formula	case	theory	remark	⁷¹Ga QCC (C_Q) [MHz]
a-InGaZnO₄ model prepared by cooling at 270 K/ps	Ga atom (bonded to 4 O; 2.75 Å from the defect) at interstitial H (charge -1; as H on metal; nearest metals Zn at 1.7 Å, In at 1.9 Å, Zn at 2.6 Å, Ga at 2.8 Å and Ga at 3.0 Å)	LAK on r2SCAN geometries	such values missed their lab check; a learned potential made the glass; usually not the lowest form at this charge	13.6